Simulation summary

quartz-type germanium dioxide, complex formed by a vacancy on the oxygen sublattice and fluorine on the oxygen site (V_O–F_O), charge +1 by r2SCAN (remark: such values missed their lab check) -> initial-state Ge 2p core-level binding energy shift relative to the pristine crystal for an atom 1.2 Å from the defect center 1.37 eV, initial-state O 1s core-level binding energy shift relative to the pristine crystal for an atom 1.8 Å from the defect center 0.82 eV, initial-state O 1s core-level binding energy shift relative to the pristine crystal for an atom 2.1 Å from the defect center 0.71 eV, initial-state Ge 2p core-level binding energy shift relative to the pristine crystal for an atom 2.7 Å from the defect center 1.06 eV, initial-state O 1s core-level binding energy shift relative to the pristine crystal for an atom 3.1 Å from the defect center 0.60 eV, initial-state O 1s core-level binding energy shift relative to the pristine crystal for an atom 3.2 Å from the defect center 2.16 eV